Calculations on the reaction GeH3CH3(g) → GeH2CH3* + H* (dissociative adsorption) at two neighbouring rebonded atoms at a step's foot (bare Si and bare Si) on 2×1-reconstructed Si(001) with rebonded SB steps, otherwise H-terminated (periodic surface cell, 4.73 nm²) with transition-state theory on rev-vdW-DF2//r2SCAN+rVV10 (remark: r2SCAN+rVV10 missed its lab check on barriers) yield a log10 r (r in s⁻¹ per free site), from the gas phase at 1 Torr and 600 °C of 4.5, a log10 r (r in s⁻¹ per free site), from the gas phase at 1 Torr and 800 °C of 4.1, a log10 r (r in s⁻¹ per free site), from the gas phase at 1 Torr and 1000 °C of 3.9, a log k (base 10, s⁻¹) referenced to the adsorbed state, T = 400 °C of 11.8, a log k (base 10, s⁻¹) referenced to the adsorbed state, T = 600 °C of 11.9 and a log k (base 10, s⁻¹) referenced to the adsorbed state, T = 800 °C of 12.0.
Calculations on the etch step (*O)2SiF2 + H2(g) → (*O)SiHF2 + *OH (H2 breaking the Si-O back bond; once the site has reacted with 1 HF) on OH-terminated SiO2(101) (α-cristobalite, single silanols, 4.9 OH nm⁻²) (supercell cross-section 1.63 nm²) with transition-state theory on HSE06-D3(BJ)//r2SCAN+rVV10 with a ωB97M-V cluster correction (remark: r2SCAN+rVV10 missed its lab check on barriers) yield a log₁₀ of the barrier-crossing rate (s⁻¹ per free site) from the gas phase at 25 °C and 1 Torr of -37.5, a log₁₀ of the barrier-crossing rate (s⁻¹ per free site) from the gas phase at 250 °C and 1 Torr of -20.1 and a log₁₀ of the barrier-crossing rate (s⁻¹ per free site) from the gas phase at 600 °C and 1 Torr of -10.8.
Calculations on the etch step (*Ge)(*GeH)(*Si)SiH + Cl2(g) → (*Ge)(*Si)SiHCl + *GeHCl (Cl2 breaking the Si-Ge dimer bond) on Si0.5Ge0.5(100)-(2×1) slab with every dimer atom bonded to a single H (starting geometry around one Si atom: bonds of 1.49 Å (Si-H), 2.36 Å (Si-Si), 2.40 and 2.45 Å (Si-Ge), in a cell of 1.22 nm²) with transition-state theory on rev-vdW-DF2//r2SCAN+rVV10 (remark: r2SCAN+rVV10 missed its lab check on barriers; a lower path may exist; one random arrangement of the alloy) yield a log10 r (r in s⁻¹ per free site) from the gas phase at 1 Torr, 25 °C of 3.5, a log10 r (r in s⁻¹ per free site) from the gas phase at 1 Torr, 250 °C of 3.3, a log10 r (r in s⁻¹ per free site) from the gas phase at 1 Torr, 600 °C of 3.3, a common logarithm of the elementary-step rate constant in s⁻¹ at 25 °C, referenced to the adsorbed state of 9.3, a common logarithm of the elementary-step rate constant in s⁻¹ at 250 °C, referenced to the adsorbed state of 10.6 and a common logarithm of the elementary-step rate constant in s⁻¹ at 600 °C, referenced to the adsorbed state of 11.4.